{"compound": "Ta3HfN4", "space_group": "R-3m, No. 166", "method": "DFT-PBE", "D(E) averaged from about 0.2 eV below to about 0.2 eV above E_F [states/eV per atom]": 0.360}
{"compound": "TaMo3S8", "space_group": "Imm2", "system": "-2.25% biaxial strain in the (010) plane", "method": "r²SCAN+D3(BJ)", "average volume per atom [Å³ per atom]": 17.5}
{"compound": "SrFeSO2", "space_group": "P4/mmm", "method": "DFT (LDA)", "cell parameter a [Å]": 3.881, "lattice constant c [Å]": 4.454, "theoretical density [g/cm³]": 5.138, "mean nearest-neighbour (NN) spacing [Å]": 2.158}
{"compound": "Ni5S8", "space_group": "C2/m", "method": "PET-OMat-S (machine-learned potential)", "shear modulus (VRH average) [GPa]": 33.05, "Young's modulus (Voigt–Reuss–Hill average) [GPa]": 84.96}